Computed values

Crystal	System	Functional	Remark	Result
ZrCl3 + Cl channel of gas-phase ZrCl4 dissociation	-	ωB97M-V//ωB97X-D3(BJ)	not checked against measurements	BDE at 0 K 4.85 eV
cyclo[CH2CH2CH2CH2CH2CH2] adsorbed on Mo(321)	-	detailed balance with unit sticking on r2SCAN+rVV10//rev-vdW-DF2	the same calculation in rev-vdW-DF2 missed its lab check on binding energies	log10(k_des/s⁻¹) at 200 °C 6.9; log10(k_des/s⁻¹) at 300 °C 8.4; log10(k_des/s⁻¹) at 400 °C 9.4
single V atom on freestanding 1T-PtSe2 monolayer with two Se vacancies at nearest sites on opposite faces	-	RPBE on r2SCAN+rVV10 geometries	the same calculation in r2SCAN+rVV10 missed its lab check; may not be converged	relative energy of the permeation transition state (reference: isolated atom) -4.04 eV; transition-state energy for passing through the sheet, relative to an adatom on the pristine sheet -1.57 eV
the first intermediate in the aqueous cleavage of the Al-O bond of [Al(OH)3-OSi(OH)3]⁻ (a cluster model of a silicate of Al) by H2O2 (keeping its O-O bond)	3 further explicit waters, etchant at 1 mol/L, a path on which the metal first binds the new group; at this point: with the bond whole and a new group other than water on the metal	B3LYP-D4/C-PCM	-	aluminum–oxygen separation along the bond to the leaving group 1.746 Å
zinc-blende gallium arsenide	H_i, ground-state configuration along the migration path	r2SCAN meta-GGA	this method missed its lab check	lowest principal value of the elastic dipole tensor for q = -1, EF = E_VBM (positive = expansive) 0.6 eV; intermediate principal double-force moment of the defect (elastic dipole, positive = expansive), charge -1, Fermi level at the top of the valence band 1.8 eV; elastic dipole tensor, max. principal value (q = -1, EF at VBM, > 0 for expansion) 1.8 eV
reaction 2 Co(Me-amd)2(g) + 11 AlH3(N(CH3)3)(g) → Co2Al9(s) + 2 AlH2(Me-amd)(g) + 11 N(CH3)3(g) + 2 CH3CN(g) + 2 HCN(g) + 31/2 H2(g) + 2 CH4(g)	Me-amd: N,N'-dimethylacetamidinate	RPBE//rev-vdW-DF2	this method missed its lab check, putting depositions too far uphill	ΔE_elec of reaction -6.83 eV; reaction free energy at 200 °C with each gas at 1 bar -20.89 eV; reaction free energy at 300 °C with each gas at 1 bar -23.53 eV; reaction free energy at 400 °C with each gas at 1 bar -26.19 eV
bare RuAl(110)	surface Ru atom (bonded to H, 6 Al and 4 Ru, and to C of the adsorbate; 0.1 Å above the adsorbate-free surface's top heavy atom; one of 2 alike) beside reacted InMe3 (split into CH3In (on Al and Ru) and 2 × CH3 (on Al and Ru)), coverage 1.00 per nm²	r2SCAN ΔSCF on r2SCAN+rVV10 geometries	its lab check passed, but had no case like this; other products may be lower	EB(Ru 3d5/2) − EB(substrate Ru 3d5/2) 0.12 eV; Ru 3d5/2 CLS in the initial-state approximation, relative to the substrate peak 0.22 eV; core-hole screening contribution to the Ru 3d5/2 BE shift relative to the substrate signal -0.10 eV
wurtzite-structure AlN containing 16.7 at.% magnesium and 16.7 at.% silicon relative to total cations	(0001) film, +2% epitaxial strain, one Al32Mg8Si8N48 SQS supercell, single-domain state	r2SCAN meta-GGA	not checked against measurements	stiffness coefficient C11 336 GPa; stiffness coefficient C12 102 GPa; stiffness coefficient C13 101 GPa; stiffness coefficient C33 294 GPa; stiffness coefficient C44 120 GPa